First-principles data

PBEsol gives substitutional Cr (Cr_Si) in diamond cubic Si (neutral, 2 unpaired electrons) (remark: from a small supercell, whose images affect the defect strongly) an onsite force constant Φii of the chromium atom along any direction of 11.1 eV/Å².

PBEsol predicts that Zr₂NiP₂ (P6₃/mmc, No. 194) (r2SCAN structure) has a ρ₀λ product along a (constant mean free path approximation) of 43.4 ×10⁻¹⁶ Ω m², a ρ₀λ product along c (constant mean free path approximation) of 44.8 ×10⁻¹⁶ Ω m² and a ρλ (constant λ, from direction-averaged σ) of 43.8 ×10⁻¹⁶ Ω m².

transition-state theory on optB88-vdW//r²SCAN+rVV10 predicts that the reaction HfCp(NMe2)3 → Hf(C5H5)(NMe2)2* + NMe2* (HfCp(NMe2)3 = (cyclopentadienyl)tris(dimethylamido)hafnium) at a full inhibitor layer of butanal (bound by butanal → C4H7O* + ½ H2; 3.8 per nm²) on clean Ru(0001) surface (1.57 nm² cell, gas at 10 Pa) (remark: not checked against measurements; an unconfirmed saddle; the product can fall back, so it assumes a further step that takes 1 s; with estimated vibrations) has a log10(r_net / s⁻¹) per site at 150 °C, competing reactions neglected of -30.3, a log10(r_net / s⁻¹) per site at 250 °C, competing reactions neglected of -28.4 and a log10(r_net / s⁻¹) per site at 350 °C, competing reactions neglected of -27.1.

ωB97X-D3(BJ) gives the gas-phase ligand exchange Ru(EtCp)2 + AlCl3 → Ru(EtCp)Cl + Al(EtCp)Cl2 a Ru–Cl internuclear separation for the new bond in the first-listed product of 2.26 Å, a Ru–Cl Mayer bond order in the first product (new bond) of 0.87, a Hirshfeld atomic charge of ruthenium in product 1 of 0.32 e, an Al–C internuclear separation for the new bond in the second-listed product of 2.18 Å, a Mayer bond order (MBO) of the newly formed Al–C bond in the second product of 2.16 and a net charge on Al in the second product from Hirshfeld population analysis of 0.45 e.

RPBE on rescaled rev-vdW-DF2 geometries gives one Ge dopant at a first-layer Ir lattice site of the Ir(111) slab (remark: the same calculation in rev-vdW-DF2 missed its lab check on pure metals) a formation energy of substitutional Ge on the Ir site (referenced to the elemental solids) of -0.74 eV and an impurity segregation energy, E(this site) − E(same site type 4.4 Å deep) of -1.33 eV.

r²SCAN-D4//ωB97X-D3(BJ) predicts that gaseous SiH2 (name: silylene) (remark: this method's mean absolute error is over its lab check's limit) has a vertical ionization energy of 9.28 eV and an electron affinity (adiabatic) of 1.38 eV.

PBE0-D3(BJ)/SMD//B3LYP-D4 gives the aqueous cleavage of the Si-N bond of SiF3-NHSiH3 (a cluster model of silicon nitride) by HF with H3O⁺ (3 further explicit waters, etchant at 1 mol/L, its parts already together, associative path) (remark: this method missed its lab check; no saddle was found, so a constrained structure stands in for it) a relative Gibbs energy of TS3 (Si-N scission, 25 °C, separated reactants = 0) of 19.1 kJ mol⁻¹.

rev-vdW-DF2 predicts that N migration toward the Ni/Si-terminated (111) face of NiSi from just beneath it (axes b < a < c, the most weakly bound atom of an adsorbed layer of 5.2 N atoms/nm² (4 per cell), with the others left on the surface, from its most stable site up to 2.15 Å deep to that on the surface) (remark: not checked against measurements; the layer reconstructs the surface, and other reconstructions may be lower) has a zero-point-exclusive overall barrier height of 0.44 eV, a ZPE correction to Ea of -0.03 eV and a pre-exponential factor at 300 °C of 8.4e+12 s⁻¹.

transition-state theory on rev-vdW-DF2//r²SCAN+rVV10 gives the etch step (*Ge)3GeCl + HF(g) → (*Ge)3GeF + HCl(g) (HF replacing Cl) on Cl/Ge(111) at a coverage of one Cl on every top-layer Ge atom (1.25 nm² cell) (remark: r2SCAN+rVV10 missed its lab check on barriers) a log base 10 of the number of barrier crossings per second per open site from the gas at 25 °C and 1 Torr of -11.6, a log base 10 of the number of barrier crossings per second per open site from the gas at 250 °C and 1 Torr of -5.5, a log base 10 of the number of barrier crossings per second per open site from the gas at 600 °C and 1 Torr of -2.2 and a log10 of the rate constant in s⁻¹ for reaction from the adsorbed state at 25 °C of -4.9.

HSE06-D3(BJ)//r²SCAN+rVV10 gives the etch reaction InF3(s) + 2 C2H6(g) → InF(C2H5)2(g) + 2 HF(g) of InF₃ (bulk) (R-3c) (remark: only r2SCAN+rVV10 has a lab check's verdict) an overall reaction energy per atom removed of 4.55 eV.

PBEsol predicts that CsCl-type YIn (r2SCAN structure) has a mean Fermi velocity vF of 6.17 ×10⁵ m/s.

HSE06 gives a C-for-N substitution (C_N) in β-Si₃N₄ (charge 0, spin 1/2, on the N site with 3 Si at a mean 1.73 Å, about C3h symmetry, nucleus: Si with 3 N at 1.73 to 1.74 Å and 1 C at 1.81 Å, 1.81 Å from the atom with the most spin, mean of 3 alike) (remark: the isotropic part lacks core polarization) an A_iso(²⁹Si) of 37.4 MHz and a ²⁹Si anisotropic HFCC A_aniso (A∥ = A_iso + 2A_aniso) of -1.31 MHz.